According to HSE, Mo2 Zn1 (10-10) (P-3m1, No. 164) (15.3 Å film) has an E<sub>vac</sub> − E<sub>F</sub> of 3.8 eV.
At the optB88-vdW level, a (110) film of MgAgBi (about 12 Å thick) shows an E<sub>vac</sub> − E<sub>F</sub> of 4.0 eV.
At the HSE level, the (0001) surface of Rh2Pt (P-3m1) (19.9 Å film) shows an E<sub>vac</sub> − E<sub>F</sub> of 5.1 eV.
At the GGA-PBEsol level, the (010) surface of Ta5Co (Cmmm) (13.3 Å film) shows an E<sub>vac</sub> − E<sub>F</sub> of 4.7 eV.
At the GGA-PBEsol level, a (100) thin film of In6 Y1 (about 10 Å thick, with Zn for the outermost In) shows an E<sub>vac</sub> − E<sub>F</sub> of 3.9 eV.
At the MS-B86bl level, Cu1 Ge2 Hf1 (101) (P4/nmm, No. 129) (6.9 Å film) shows an E<sub>vac</sub> − E<sub>F</sub> of 4.8 eV.
According to r2SCAN+SOC, Ir1 Mg1 Zn2 (100) (I4/mmm, No. 139) (3.8 Å film) has an E<sub>vac</sub> − E<sub>F</sub> of 3.1 eV.
According to LDA, Mg1 Pd2 Y1 (110) (P4/mmm, No. 123) (9.5 Å film) has an E<sub>vac</sub> − E<sub>F</sub> of 3.8 eV.
At the GGA-PBEsol level, a (110) thin film of Bi1 Ga1 Hf2 Pt2 (about 9 Å thick, with Sb for the outermost Bi) shows an E<sub>vac</sub> − E<sub>F</sub> of 4.2 eV.
According to r2SCAN-L, Ba1 Cu1 Ga3 (100) (I4mm, No. 107) (8.8 Å film) has an E<sub>vac</sub> − E<sub>F</sub> of 3.3 eV.
At the HSE level, a (001) thin film of Cr1 Rh2 (about 11 Å thick, with V for the outermost Cr) shows an E<sub>vac</sub> − E<sub>F</sub> of 5.1 eV.
At the r²SCAN level, Sc1 Zn6 Zr2 (10-10) (P6/mmm, No. 191) (19.2 Å film) shows an E<sub>vac</sub> − E<sub>F</sub> of 4.4 eV.
At the HSE level, Zn3 Zr2 (100) (P4/mbm, No. 127) (9.7 Å film) shows an E<sub>vac</sub> − E<sub>F</sub> of 3.2 eV.
At the LDA level, neutral S on the Si site in a sheet of S1 Si1 (48-atom cell) (remark: doubtful) shows an E<sub>vac</sub> − E<sub>F</sub> of 5.6 eV.
At the r²SCAN level, ordered In<sub>0.5</sub>Ga<sub>0.5</sub>As (11-20) (R-3m, No. 166) (7.7 Å film) shows an E<sub>vac</sub> − E<sub>F</sub> of 4.8 eV.
At the v2-sregTM level, Mg2 Pd3 Pt1 (100) (Cmmm, No. 65) (4.0 Å film) shows an E<sub>vac</sub> − E<sub>F</sub> of 4.6 eV.
According to r²SCAN, a (0001) thin film of Li (about 15 Å thick) has an E<sub>vac</sub> − E<sub>F</sub> of 3.3 eV.
At the HSEsol level, In3 Se2 (100) (Fdd2, No. 43) (9.1 Å film) shows an E<sub>vac</sub> − E<sub>F</sub> of 4.5 eV.
At the LDA level, a (001) thin film of Ge1 Sr1 (about 10 Å thick, with Ba for the outermost Sr) shows an E<sub>vac</sub> − E<sub>F</sub> of 2.7 eV.
According to GGA-PBEsol, Nb2 Ru1 Te4 (110) (C2/m, No. 12) (7.1 Å film) has an E<sub>vac</sub> − E<sub>F</sub> of 4.7 eV.
According to r²SCAN, ordered InP<sub>0.5</sub>Sb<sub>0.5</sub> (010) (P2<sub>1</sub>/m, No. 11) (5.5 Å film) (remark: doubtful) has an E<sub>vac</sub> − E<sub>F</sub> of 4.7 eV.
According to r²SCAN, Ag2 Ba1 Pd1 (11-20) (R-3m, No. 166) (9.3 Å film) has an E<sub>vac</sub> − E<sub>F</sub> of 3.3 eV.
According to GGA-PBEsol, Co7 Ir1 Ni2 (100) (C2/m, No. 12) (6.2 Å film) has an E<sub>vac</sub> − E<sub>F</sub> of 4.6 eV.
At the GGA-PBEsol level, Ga3 Y1 (111) (Pm-3m, No. 221) (9.7 Å film) shows an E<sub>vac</sub> − E<sub>F</sub> of 4.0 eV.
According to GGA-PBEsol, L10 CoNi (110) (P4/mmm, No. 123) (8.6 Å film) has an E<sub>vac</sub> − E<sub>F</sub> of 4.9 eV.
At the r2SCAN+rVV10 level, a sheet of MnCoS2 (P-4m2) (2 layers) shows an E<sub>vac</sub> − E<sub>F</sub> of 5.0 eV.
According to GGA-PBEsol, Ag1 Ni1 O2 (001) (C2/c, No. 15) (9.9 Å film) has an E<sub>vac</sub> − E<sub>F</sub> of 4.9 eV.
According to WC, Pt5 W1 (100) (Cmmm, No. 65) (3.9 Å film) has an E<sub>vac</sub> − E<sub>F</sub> of 5.2 eV.
At the GGA-PBEsol level, O6 Ta2 Ti1 (001) (P4<sub>2</sub>/mnm, No. 136) (13.3 Å film) (remark: doubtful) shows an E<sub>vac</sub> − E<sub>F</sub> of 3.5 eV.
According to HSE, Nb1 Ni2 Ti1 Zn2 (10-10) (P-3m1, No. 164) (14.7 Å film) has an E<sub>vac</sub> − E<sub>F</sub> of 4.7 eV.
At the r²SCAN level, Au1 In1 Sr1 (100) (Pnma, No. 62) (7.7 Å film) shows an E<sub>vac</sub> − E<sub>F</sub> of 3.6 eV.
According to GGA-PBEsol, Cr6 Ti7 (10-11) (R-3m, No. 166) (8.2 Å film) has an E<sub>vac</sub> − E<sub>F</sub> of 3.9 eV.